Computed values

Formula, Symmetry, Functional, L*, CIELAB red-green coordinate a*, "CIELAB b* (+ yellow, − blue)", C*
monoclinic Ba2Rh2Sb, C2/c, r2SCAN+rVV10, 76, -1, 5, 5